{"formula": "BaMn2NP", "sg": "Cmcm, no. 63", "case": "P = 5 GPa", "xc": "DFT-PBEsol", "remark": "not the ground state", "density of states within about 0.2 eV of the Fermi energy [states/eV per atom]": 0.752, "spin polarization ratio near the Fermi energy [%]": -23.34, "largest local magnetic moment (spin contribution) [μB]": 1.085}
{"formula": "B3P2As", "sg": "Pmm2, no. 25", "case": "P = 16 GPa", "xc": "TASK", "calculated lowest direct band-gap energy E_dir [eV]": 1.324}
{"formula": "CaRhFeGe2", "sg": "I-4m2, no. 119", "xc": "DFT-PBEsol", "density of states within about 0.2 eV of the Fermi energy [states/eV per atom]": 0.634, "spin polarization ratio near the Fermi energy [%]": -40.68, "largest local magnetic moment (spin contribution) [μB]": 0.629}
{"formula": "Zr2TiCo3Cu6", "sg": "Fmmm, no. 69", "case": "+1.6% (001) biaxial strain, out-of-plane dimension fixed", "xc": "HISS", "calculated Eg [eV]": 0.00}
{"formula": "ZnTiO3", "sg": "R-3, no. 148", "case": "R-3-type order, 38% pairs of dissimilar atoms", "xc": "DFT-HSE06", "density ρ [g/cc]": 5.116, "average nearest-neighbour interatomic distance [Å]": 1.884, "lattice constant a [Å]": 5.080, "unit cell dimension c [Å]": 28.11}
{"formula": "La3In3ZrTe8", "sg": "R-3m", "xc": "DFT-PBEsol", "B0 [GPa]": 26}
{"formula": "Ir4Cu5Al3", "sg": "P3m1, no. 156", "xc": "SOGGA", "density of states within about 0.4 eV of the Fermi energy [states/eV per atom]": 0.551}
{"formula": "FeHg2SeTe2", "sg": "C2/m, no. 12", "xc": "MACE-MPA-0 (machine-learned potential)", "remark": "without LO-TO splitting", "highest optical phonon frequency at Γ [cm-1]": 222}
{"formula": "Bi2Sb2STe5", "sg": "R3m, no. 160", "case": "under uniaxial strain of +1% in the [11-20] direction", "xc": "HSE06+D3", "calculated lowest direct band-gap energy E_dir [eV]": 0.739, "ΔE vs. the undeformed cell [meV per atom]": 0.290, "uniaxial stress σ (positive in tension) [GPa]": 0.572}
{"formula": "MnIn2", "sg": "P4/mmm", "xc": "DFT-r2SCAN", "net magnetic moment μ [μB/atom]": 1.13}
{"formula": "Co2VGeSi2", "sg": "P4/mmm, no. 123", "xc": "DFT-PBEsol", "volume [Å3/atom]": 11.7}
{"formula": "LaInS2", "sg": "R-3m, no. 166", "case": "(0001)-plane biaxial strain: +1.5%", "xc": "DFT-HSE06", "lattice strain Δd/d0 of the (0001) planes [%]": -1.331}